- initially bare Si-Co-Si-trilayer-terminated CoSi2(111) after adsorption of 12.8 N per nm², 1.10 nm² surface cell: r²SCAN+rVV10 (remark: a rebuilt layer, which a real surface needn't reach; from a provisional projection) mean pre-modification ICOHP of the unbroken back bonds to Co for a lifted surface Si atom that binds 2 added N -1.73 eV, mean ICOHP per surviving Si–Co back bond on the modified surface (lifted surface Si bonded to 2 of the added N atoms) -3.41 eV